Computed values

| compound | symmetry | system | functional | net magnetization [μB/atom] |
|---|---|---|---|---|
| rhombohedral MnGeO₃ | R3c | - | DFT-PBEsol | 0.00 |
| cubic Al-Mo-Co compound AlMoCo₄ | F4̄3m | - | DFT (LDA) | 0.00 |
| antiperovskite Co₃GaN | - | - | DFT-r2SCAN | 0.64 |
| rhombohedral Pd-Ni compound PdNi | R3̄m | - | TPSS | 0.54 |
| Li3Cr3FeO8 | P-1 | - | DFT-r2SCAN | 0.19 |
| Mn2GaAlGe2 | P4mm | -2.4% biaxial strain in the (110) plane | DFT (LDA) | 0.48 |
| monoclinic Ir-Co compound IrCo₅ | C2/m | - | DFT-PBEsol | 1.33 |
| orthorhombic Mn-Co-Pt-Ni compound MnCoPtNi | Imma | -3% biaxial strain in the (001) plane, other dimensions held | DFT-PBEsol | 1.16 |